Calculated properties

## short-circuited W(110)/HfO2(001)/W(110) capacitor with a polar Pca2_1 film, 8 cation planes thick, bcc W strained to fit the film, abrupt single-domain model, polarization counted from cubic fluorite, with 1/2 H added for each outermost cation at its top interface, polarized toward the top interface
LDA on r²SCAN+rVV10 geometries results
remark: the same calculation in HSE06 missed its lab check
electron barrier height for polarization directed away from the interface: 1.51 eV
electron injection barrier at the electrode to which the polarization points: 1.82 eV
hole barrier height for polarization directed away from the interface: 2.80 eV
hole Schottky barrier height with polarization pointing toward the interface: 2.49 eV

## short-circuited Cu(111)/Hf0.5Zr0.5O2(001)/Cu(111) capacitor with a polar Pca2_1 film, thickness = 8 cation planes, ordered alloy configuration, misfit strain applied to the fcc Cu electrodes, abrupt interfaces and a single domain assumed, polarization w.r.t. nonpolar cubic fluorite
LDA on r²SCAN+rVV10 geometries results
remark: the same calculation in HSE06 missed its lab check
electron injection barrier at the electrode to which the polarization points: 2.36 eV
hole Schottky barrier height with polarization pointing toward the interface: 1.64 eV

## shorted metal-ferroelectric-metal structure of Pca2_1 Hf0.5Zr0.5O2(001) with Ti-terminated TiB2(0001) as top and bottom electrodes, t_FE = 8 cation layers, ordered alloy, TiB2 (AlB2 type) strained to match the FE, single domain, abrupt electrode/FE interfaces, P = 0 for cubic fluorite
RPBE on r²SCAN+rVV10 geometries results
remark: the same calculation in HSE06 missed its lab check; a band edge is near the Fermi level in r2SCAN+rVV10, so carriers may spill into the film; electrons in the film probably pin an interface's barrier
electron injection barrier at the electrode to which the polarization points: 0.11 eV

## wurtzite Al0.67Sc0.33N(0001) capacitor with short-circuited Pt(111) electrodes, 8 cation planes thick, ordered alloy with zigzag chains of the rarer cation, fcc Pt strained to fit the film, single domain, with In in place of all the outermost cations at its top interface, polarized toward the top interface
PBEsol with a finer k-mesh on r²SCAN+rVV10 geometries results
remark: the same calculation in HSE06 missed its lab check; a band edge is near the Fermi level in r2SCAN+rVV10, so carriers may spill into the film
electron barrier height for polarization directed away from the interface: 1.66 eV
electron injection barrier at the electrode to which the polarization points: 2.87 eV
hole barrier height for polarization directed away from the interface: 1.29 eV
hole Schottky barrier height with polarization pointing toward the interface: 0.08 eV

## a shorted capacitor of wurtzite ZnO (0001) between RhAl(110) electrodes, 8 cation planes thick, CsCl-type RhAl strained to fit the film, abrupt single-domain model
PBEsol on r²SCAN+rVV10 geometries results
remark: the same calculation in HSE06 missed its lab check; the electrode is strained by up to 6.0%; carriers spilled into the film in r2SCAN+rVV10, so barriers and fields reflect a pinned band edge, not the interface
electron barrier height for polarization directed away from the interface: -1.07 eV
electron injection barrier at the electrode to which the polarization points: -0.06 eV
hole barrier height for polarization directed away from the interface: 1.78 eV
hole Schottky barrier height with polarization pointing toward the interface: 0.76 eV

## shorted metal-ferroelectric-metal structure of Pca2_1 ZrO2(001) with Ti-terminated TiN(111) as top and bottom electrodes, 8 cation planes thick, rock-salt TiN strained to fit the film, abrupt single-domain model, polarization counted from cubic fluorite, with 1/2 O added and 1/2 H added for each outermost cation at its top interface, polarized toward the top interface
TASK on r²SCAN+rVV10 geometries results
remark: the same calculation in HSE06 missed its lab check
electron barrier height for polarization directed away from the interface: 1.05 eV
electron injection barrier at the electrode to which the polarization points: 0.80 eV
hole barrier height for polarization directed away from the interface: 4.11 eV
hole Schottky barrier height with polarization pointing toward the interface: 4.36 eV

## a shorted capacitor of polar (Pca21) HfO2 (001) between N-ended TaN(111) electrodes, 8 cation planes thick, rock-salt TaN strained to fit the film, abrupt single-domain model, polarization counted from cubic fluorite
LDA on r²SCAN+rVV10 geometries results
remark: the same calculation in HSE06 missed its lab check; an electrode reconstructed
electron barrier height for polarization directed away from the interface: 1.30 eV
electron injection barrier at the electrode to which the polarization points: 3.19 eV
hole Schottky barrier height with polarization pointing toward the interface: 1.22 eV

## shorted metal-ferroelectric-metal structure of Pca2_1 Hf0.5Zr0.5O2(001) with N-terminated TiN(111) as top and bottom electrodes, 8 cation planes thick, ordered alloy, rock-salt TiN strained to the film, abrupt single-domain model, polarization relative to cubic fluorite, 1/2 O removed per outermost cation at the top interface, polarized away from the top interface
RPBE on r²SCAN+rVV10 geometries results
remark: the same calculation in HSE06 missed its lab check
electron barrier height for polarization directed away from the interface: 2.22 eV
electron injection barrier at the electrode to which the polarization points: 3.99 eV
hole barrier height for polarization directed away from the interface: 2.01 eV
hole Schottky barrier height with polarization pointing toward the interface: 0.23 eV

## a shorted capacitor of polar (Pca21) Hf0.5Zr0.5O2 (001) between O-ended IrO2(100) electrodes, 8 cation planes thick, ordered alloy, rutile IrO2 strained to fit the film, abrupt single-domain model, polarization counted from cubic fluorite, with 1/2 O removed and 1/2 F added for each outermost cation at its top interface, polarized toward the top interface
PBEsol with a finer k-mesh on r²SCAN+rVV10 geometries results
remark: the same calculation in HSE06 missed its lab check; an electrode reconstructed; the film became distorted at an interface
electron barrier height for polarization directed away from the interface: 3.15 eV
electron injection barrier at the electrode to which the polarization points: 1.55 eV
hole barrier height for polarization directed away from the interface: 0.88 eV
hole Schottky barrier height with polarization pointing toward the interface: 2.48 eV

## FE PbTiO3 (tetragonal, P4mm, (001) orientation) contacted on both sides by VN(001) electrodes shorted together, 16 cation planes thick, ending in TiO2 below and PbO above, rock-salt VN strained to fit the film, abrupt single-domain model, polarized toward the top interface
spin-polarized r²SCAN+rVV10 on geometries relaxed without spin results
remark: the same calculation in HSE06 missed its lab check; the electrode is strained by up to 5.3%; sensitive to spin; carriers spilled into the film in r2SCAN+rVV10, so barriers and fields reflect a pinned band edge, not the interface; electrons in the film probably pin an interface's barrier
electron barrier height for polarization directed away from the interface: 0.10 eV
electron injection barrier at the electrode to which the polarization points: -0.14 eV
hole barrier height for polarization directed away from the interface: 1.94 eV
hole Schottky barrier height with polarization pointing toward the interface: 2.18 eV

## wurtzite ZnO(0001) capacitor with Ti(0001) electrodes under short-circuit boundary conditions, t = 8 cation planes, hcp Ti with in-plane lattice set to the film's, uniformly polarized
spin-polarized r²SCAN+rVV10 on geometries relaxed without spin results
remark: the same calculation in HSE06 missed its lab check; an electrode reconstructed; an interface reacted; carriers spilled into the film in r2SCAN+rVV10, so barriers and fields reflect a pinned band edge, not the interface
electron barrier height for polarization directed away from the interface: -0.87 eV
electron injection barrier at the electrode to which the polarization points: -0.19 eV
hole barrier height for polarization directed away from the interface: 2.06 eV
hole Schottky barrier height with polarization pointing toward the interface: 1.38 eV

## CoSi2/Al0.86B0.14N/CoSi2 stack in short circuit ((0001)-oriented wurtzite film, Si-terminated (111) electrodes), 8 cation planes thick, ordered alloy (minority cations in zigzag chains), epitaxially strained fluorite-structure CoSi2, ideally abrupt interfaces, single polar domain
LDA on r²SCAN+rVV10 geometries results
remark: the same calculation in HSE06 missed its lab check; the electrode is strained by up to 7.1%; an electrode reconstructed
electron barrier height for polarization directed away from the interface: 2.38 eV
electron injection barrier at the electrode to which the polarization points: 2.60 eV
hole barrier height for polarization directed away from the interface: 2.20 eV
hole Schottky barrier height with polarization pointing toward the interface: 1.98 eV

## a shorted capacitor of wurtzite AlN (0001) between Pt(111) electrodes, 8 cation planes thick, fcc Pt strained to fit the film, abrupt single-domain model, with 1 N added for each outermost cation at its top interface, polarized away from the top interface
PBEsol on r²SCAN+rVV10 geometries results
remark: the same calculation in HSE06 missed its lab check; an electrode reconstructed
electron barrier height for polarization directed away from the interface: 3.50 eV
electron injection barrier at the electrode to which the polarization points: 3.00 eV
hole barrier height for polarization directed away from the interface: 0.71 eV
hole Schottky barrier height with polarization pointing toward the interface: 1.21 eV

## (001) slab of HfO2 in the polar orthorhombic Pca2_1 phase between the LaO faces of shorted LaNiO3(001) electrodes, film of 8 cation planes, cubic perovskite LaNiO3 strained to match the film, sharp interfaces with a single domain, polarization referenced to cubic fluorite
HSE06 band edges on the r²SCAN+rVV10 line-up results
remark: this method missed its lab check; the electrode is strained by up to 6.6%; an electrode reconstructed
electron barrier height for polarization directed away from the interface: 3.71 eV
electron injection barrier at the electrode to which the polarization points: 3.37 eV
hole barrier height for polarization directed away from the interface: 2.38 eV
hole Schottky barrier height with polarization pointing toward the interface: 2.72 eV

## a shorted capacitor of polar (Pca21) HfO2 (001) between Ti-ended TiN(111) electrodes, 8 cation planes thick, rock-salt TiN strained to fit the film, abrupt single-domain model, polarization counted from cubic fluorite, with 1/2 O removed and 1/2 N added for each outermost cation at its top interface, polarized away from the top interface
TASK on r²SCAN+rVV10 geometries results
remark: the same calculation in HSE06 missed its lab check
electron barrier height for polarization directed away from the interface: 1.94 eV
electron injection barrier at the electrode to which the polarization points: 1.66 eV
hole barrier height for polarization directed away from the interface: 3.90 eV
hole Schottky barrier height with polarization pointing toward the interface: 4.18 eV

## shorted MIM capacitor with a monoclinic (P21/c) ZrO2(001) dielectric and Pt(110) electrodes, thickness 8 cation planes, lattice fixed to that of the polar phase, twofold (a) axis along the long axis of the polar phase, fcc Pt electrodes matched to the film, abrupt single-domain
TASK on r²SCAN+rVV10 geometries results
remark: the same calculation in HSE06 missed its lab check; the electrode is strained by up to 5.3%; an electrode reconstructed
Schottky barrier for electrons, averaged over the two electrodes: 2.16 eV
valence band offset to the electrode Fermi level, averaged over both interfaces: 2.80 eV